Within GGA-PBEsol, AgCu2Cl4 [P-42m] is found to have a density of states within about 0.4 eV of the Fermi level of 0.924 states/eV per atom, a spin polarisation near the Fermi level of -15.22 % and a largest spin moment on one atom of 0.161 μB.

Hf substituting for Ta in Ta2W3Mo2 [C2/m] (1 in 8) was studied in r²SCAN, where its density of states within about 0.4 eV of the Fermi level equals 0.561 states/eV per atom.